At the PBEsol level, ordered PtPdGe<sub>0.5</sub>Si<sub>1.5</sub> (space group No. 6) shows a cell volume per atom of 15.1 Å3/atom.
According to optB88-vdW, cotunnite-type ZrO<sub>2</sub> (space group No. 62) (remark: doubtful: it includes the strain energy of another functional's geometry) has a total energy relative to the CaF₂-type structure of 21.99 meV atom⁻¹.
At the PBE level, ordered Hf<sub>0.5</sub>Zr<sub>0.5</sub>WP<sub>2</sub> (space group No. 25) (-1.5% biaxial strain in the (010) plane) shows an energy relative to the unstrained structure of 7.101 meV atom⁻¹ and a ⟨σ<sub>∥</sub>⟩ (tension positive) of -4.692 GPa.
At the SevenNet-l3i5 (machine-learned potential) level, HfNbNO<sub>3</sub> (space group No. 4) (-1.5% biaxial strain in the (001) plane, other dimensions held) shows an energy relative to the unstrained structure of 8.079 meV atom⁻¹ and a ⟨σ<sub>∥</sub>⟩ (tension positive) of -7.800 GPa.